Computed values

Within HSE06 on r²SCAN+rVV10 geometries, a freestanding HfO$_{2}$ membrane with (001) faces and 2 cation layers, derived from the monoclinic P21/c polymorph (nothing adsorbed on either face) (remark: not checked against measurements; it may have no barrier to the lower form; only metastable; the k-mesh can miss a band edge) is found to have a depth of the valence band maximum below the higher of the two surface vacuum levels of 7.94 eV, an IP (surface with the lower vacuum level) of 7.94 eV, an electron affinity E$_{ea}$ of the termination with the higher vacuum energy of 3.08 eV, a depth of the conduction band minimum below the lower of the two surface vacuum levels of 3.07 eV and a calculated E$_{g}$ (counting any surface states) of 4.86 eV.
a vacuum-separated Hf$_{0.5}$Zr$_{0.5}$O$_{2}$ (100) slab containing 6 cation planes and constructed from the non-centrosymmetric orthorhombic structure (space group Pca2_1) ((1×2) surface cell, no adsorbates, polar axis along [001], Hf and Zr on alternating planes) was studied in one-shot HSE06 on r²SCAN+rVV10 orbitals and geometries (remark: this method missed its lab check; the k-mesh can miss a band edge), where its ionisation energy from the bulk band edge (polarisation's positive face) equals 8.54 eV and its depth of the bulk valence band maximum below the vacuum level of the negative polar face equals 8.73 eV.
Within r²SCAN+rVV10, a freestanding ZrO$_{2}$ membrane with ($\bar{1}$01) faces and 7 cation layers, derived from the monoclinic P21/c polymorph (nothing adsorbed on either face) (remark: the same calculation in HSE06 missed its lab check; the k-mesh can miss a band edge) is found to have an ionization energy (IE) from the bulk VBM to the mean vacuum level of the two faces of 6.69 eV.